DFT results

According to transition-state theory on ωB97M-V//r2SCAN+rVV10, the reaction O-Si(nPr)Cl2* + H2O → O-Si(nPr)Cl(OH)* + HCl (co-reactant's ligand exchange; following O-H* + Si(nPr)Cl3 → O-Si(nPr)Cl2* + HCl; the grafted Si is bonded to one O of the surface) on amorphous SiO$_{2}$ with 4.1 OH/nm² (surface supercell of 1.45 nm²) (remark: r2SCAN+rVV10 missed its lab check on barriers; a lower path may exist; one patch of a glass that a learned potential made) has a log10 r (r in s⁻¹ per free site), from the gas phase at 1 Torr and 100 °C of -4.1, a log10 r (r in s⁻¹ per free site), from the gas phase at 1 Torr and 200 °C of -3.0, a log10 r (r in s⁻¹ per free site), from the gas phase at 1 Torr and 300 °C of -2.2, a log10 r (r in s⁻¹ per free site), from the gas phase at 1 Torr and 400 °C of -1.7, a log10 of the rate coefficient in s⁻¹ for crossing the barrier out of the adsorbed state at 100 °C of 0.4 and a log10 of the rate coefficient in s⁻¹ for crossing the barrier out of the adsorbed state at 200 °C of 2.8. At the transition-state theory on r2SCAN+rVV10 level, the reaction GeH3SiH3(g) → GeH3* + SiH3* (dissociative adsorption) at two bonded surface atoms (bare Si and bare Si) on otherwise H-passivated Si(110) surface (simulation cell of area 1.25 nm²) (remark: this method missed its lab check on barriers; a lower path may exist) shows a log10 of the barrier-crossing rate in s⁻¹ per vacant site from the gas phase at 400 °C and 1 Torr of 0.2, a log10 of the barrier-crossing rate in s⁻¹ per vacant site from the gas phase at 600 °C and 1 Torr of 0.5, a log10 of the barrier-crossing rate in s⁻¹ per vacant site from the gas phase at 800 °C and 1 Torr of 0.7, a log10 of the barrier-crossing rate in s⁻¹ per vacant site from the gas phase at 1000 °C and 1 Torr of 0.9, a common logarithm of the rate coefficient in s⁻¹ for reaction from the adsorbed state at T = 400 °C of 7.5 and a common logarithm of the rate coefficient in s⁻¹ for reaction from the adsorbed state at T = 600 °C of 8.6.